Calculated properties

Crystal  Symmetry  Method  Remark  net magnetic moment μ [Bohr magnetons per atom]
MnO4Zn3  P-43m  r²SCAN+U  -  0.00
Pd16B3  C2/c  r²SCAN  -  0.00
LuSn4  R-3m  r²SCAN  -  0.00
Dy2CdGe2  P4/mbm  PBEsol  4f moments left out  0.00
BiCa2Ge2O9Sc  P21/c  r²SCAN  -  0.00
CdCu4S8Sn2Zn  P-42m  HSE06  -  0.00
Al3Dy3Ge2Ni  P-62m  r²SCAN  4f moments left out  0.00
Hf4NiPt3  Pmm2  r²SCAN  -  0.00
PbSn2GeTe4  Pm  r²SCAN+rVV10  -  0.00
LiO4Ti3  C2/m  r²SCAN  -  0.00
PtS2Zn  P42/mmc  r²SCAN  -  0.00
LiMg2Ni4AlO8  I4/mmm  r²SCAN+U  -  0.00
Ca6Ga12Hf6La6O48SbSc  R-3  r²SCANh  -  0.00
BiILa4O4  P4/mmm  HSE06  -  0.00
S8Ta3W  Imm2  vdW-DF-cx  -  0.00
La3BiO4  P4/mmm  r²SCAN  the magnetic order is undecided  0.00
LaTi(BO3)2  P21/m  r²SCAN+U  the magnetic order is undecided  0.10
HfNb3Zn  I4mm  r²SCAN  -  0.00
In4Sn3  R-3m  r²SCAN  -  0.00
CaO2  I4/mmm  r²SCAN  -  0.00
BHgS  P-3m1  r²SCAN+rVV10  -  0.00
Pd5Au2O8  C222  r²SCAN  -  0.00
SZn  Pnma  r²SCAN+D4  -  0.00
Cu3Ag6Zn2Si2  I-43m  r²SCAN  -  0.00
RaCu2SnTe4  P3121  r²SCAN+rVV10  -  0.00
Ag2CuPSe3Te  Pmn21  r²SCAN  -  0.00
L12 HfPt3  Pm-3m  r²SCAN  -  0.00
GeTe3O8  Ia-3  r²SCAN  -  0.00
RbKHgGe  Ama2  r²SCAN+rVV10  -  0.00
FeZn3  Pm-3m  r²SCAN  -  0.56
Br2CsInO3Te  P-1  HSE06  -  0.00
AsPt5Se3  P21  r²SCAN  -  0.00